Calculations on a (1 0 1) slab of tetragonal intermetallic RuRh4Al5 [P4/mmm, #123] (11.7 Å thick layer) with r2SCAN+SOC yield a density of states within about 0.2 eV of the Fermi energy of 0.375 states/eV per atom.

With GGA-PBEsol, we obtain for a (0001) slab of hexagonal intermetallic Ni3Fe [P63/mmc, #194] (8.0 Å thick layer) a density of states within about 0.2 eV of the Fermi energy of 0.925 states/eV per atom, a spin polarization around the Fermi energy of -63.24 % and a maximum site-projected spin moment of 2.921 μB.

With GGA-PBEsol, we obtain for the (110) surface of CaLaYAg [P4mm] (5.1 Å film) a density of states within about 0.2 eV of the Fermi energy of 1.102 states/eV per atom.

With HSE, we obtain for tetragonal intermetallic TaCo4Al5 [P4/mmm, #123] a density of states within about 0.2 eV of the Fermi energy of 0.262 states/eV per atom.

With GAM, we obtain for a (11-20) slab of trigonal TiMo2RuN4 (titanium molybdenum ruthenium nitride) [P-3m1, #164] (7.1 Å thick layer) (remark: doubtful: the average over energy may be far from the value at the Fermi level itself, and can even change the other way) a density of states within about 0.2 eV of the Fermi energy of 0.683 states/eV per atom.

With TM, we obtain for the (100) surface of Mn3Fe4 [C2/m] (8.0 Å film) a density of states within about 0.2 eV of the Fermi energy of 1.173 states/eV per atom, a spin polarization around the Fermi energy of 40.95 % and a maximum site-projected spin moment of 2.789 μB.

Calculations on a (110) film of MgZrZn2 (about 9 Å thick, with Ag for the outermost Mg) with HSE yield a density of states within about 0.2 eV of the Fermi energy of 0.535 states/eV per atom.

With GGA-PBEsol, we obtain for a (0 1 0) slab of orthorhombic Mg2CuNiGe2 (magnesium copper nickel germanide) [Ibam, #72] (6.2 Å thick layer) a density of states within about 0.2 eV of the Fermi energy of 0.680 states/eV per atom.